Calculated properties

formula; symmetry; case; expt.; functional; remark; valence band maximum below the vacuum level [eV]
Ga2PSb; R3m; (11-20) facet, 4.1 Å slab; -; PBE+D4; -; 5.19
zinc-blende CdTe; -; (1 1 0) facet, 4.6 Å slab; ionisation energy = 5.79 eV (single crystal, (110) face, 1x1 surface); HSE06@PBE; -; 5.76
diamond cubic Si; -; (1 1 1) facet, 12.5 Å film with H-terminated surfaces; -; DFT-PBEsol; -; 4.73
Pb2CdBr6; -; sheet; -; DFT (r2SCAN); -; 7.20
ZrHf2S6; C2/m; sheet, 2 ML; -; HSE06@PBE; -; 6.88
CdSb; Pbca; (0 1 0) facet, 4.1 Å slab; -; DFT (LDA); -; 4.61
SnGeO4; Cmmm; (100) surface, 9.7 Å film; -; PBE+D3; -; 7.73
AgHF2; R-3m; (10-10) surface, 8.9 Å film; -; PBE+D4; -; 6.47
wurtzite SnC; P63mc; (11-20) surface, 3.5 Å film, hydrogen-capped; -; PBE0@PBE; -; 6.37
Bi2Te2Se; R-3m; sheet, 2 ML; -; rev-vdW-DF2; -; 5.25
InScN2; R-3m; (11-20) facet, 6.5 Å slab; -; DFT (r2SCAN); -; 4.42
MoSSe; Cm; sheet, 1L; -; r2SCAN+D3(BJ); -; 5.80
GeBiSbSe4; R3m; sheet, 1L; -; rev-vdW-DF2; doubtful; 5.88
CdPbSeTe; R3m; (11-20) facet, 4.4 Å slab; -; DFT (LDA); -; 5.44
rock-salt GeTe; -; (1 0 0) facet, 18.0 Å slab; -; DFT-PBE; doubtful: the cells may differ in a second way, such as a distortion that only some of them made, so their differences needn't come from the stated change; 4.45
SnGe3; P3m1; (11-20) facet, 6.2 Å film with H-terminated surfaces; -; DFT-PBEsol; -; 4.94